| compound | space group | system | theory | remark | result | experiment |
|---|---|---|---|---|---|---|
| Pb4Al6O12Te | I-43m | - | r²SCAN | - | volume per atom 18.1 Å3/atom | - |
| Ni2FeO4 | Imma | - | r²SCAN | - | volume per atom 10.0 Å3/atom | - |
| PtSeS | F-43m | temperature: 300 | r²SCAN | - | c-axis lattice thermal conductivity at 300 K from the Boltzmann transport equation with r2SCAN 36.57 W/m·K; r2SCAN gain in phonon thermal conductivity at 300 K with all elements monoisotopic 3.4 % | - |
| TiVFe4Si2 | P4/mmm | double counting: fixed, bands: r2scan, kelvin: 600 | r2SCAN+DMFT at 600 K with a fixed double counting, paramagnetic, with an assumed rate for phonons | with mostly assumed scattering | electrical resistivity at 600 K from dynamical mean-field theory 190 μΩ·cm | - |
| CdSbAs | I2_12_12_1 | temperature: 300 | Boltzmann equation in r2SCAN+rVV10 | - | κl,avg (300 K, phonon BTE, r2SCAN) 2.59 W/m·K; lowest directional κL at 300 K (r2SCAN, phonon BTE) 1.82 W/m·K; highest-to-lowest directional ratio of lattice thermal conductivity κl at 300 K obtained by solving the BTE with r2SCAN force constants 1.89; average frequency-normalised phonon linewidth at 300 K (Boltzmann transport, r2SCAN) 2.60 %; wave-like tunneling fraction of the lattice thermal conductivity at 300 K from the Boltzmann transport equation with r2SCAN 3.00 % | - |
| MnGeO4 | Cmmm | - | r²SCAN | - | max. atomic moment 2.45 Bohr magnetons; saturation magnetic polarisation Js 0.00 T; energy of the lowest non-ferromagnetic order relative to the ferromagnetic state -11 meV per magnetic atom | - |
| TiO2 | C2/m | temperature: 300 | Boltzmann equation in PET-MAD, on a structure that the potential relaxed and DFT didn't | - | isotropic average of the lattice thermal conductivity κl at 300 K from MLP-based BTE calculations 7.53 W/m·K; lattice thermal conductivity (LTC) along the highest-LTC direction, MLFF-based BTE, 300 K 9.84 W/m·K; lattice thermal conductivity along the least conductive direction at 300 K (BTE, machine-learned potential) 6.09 W/m·K; κL anisotropy (max/min) at 300 K from the phonon BTE with an ML potential 1.62; average isotopically pure lattice thermal conductivity at 300 K (BTE, machine-learning potential) 7.55 W/m·K; avg. phonon linewidth/frequency (300 K, BTE, ML potential) 3.13 % | TiO2 (P42/mnm): thermal conductivity 8.4 W/(m K) (polycrystal, 300 K, sample density 4157 kg/m3) |
| ScInSe2 | R-3m | temperature: 300 | Boltzmann equation in r2SCAN+rVV10 | - | average frequency-normalised phonon linewidth at 300 K (Boltzmann transport, r2SCAN) 18.65 % | - |
| δ-TaN | Fm-3m | - | r²SCAN | - | ρ 15.24 g/cc; cohesive energy Ec 7.33 eV/atom; density of states at the Fermi level 0.365 per eV per atom | density 15.6 g/cm³ (δ, fcc); TaN (hexagonal, P-62m): cohesive energy 7.8 eV per atom (atomization enthalpy at 298 K, thermochemical cycle) |
| Cu4WO5 | I-4 | (100) surface | r2SCAN+U | - | surface energy 0.48 J/m² | - |
| FeInSn2O6 | R3 | - | r²SCAN | - | volume per atom 12.5 Å3/atom | - |
| KTlRe2O8 | P1 | - | r²SCAN | without LO-TO splitting | maximum zone-center phonon frequency (no LO-TO splitting) 1000 cm^-1 | - |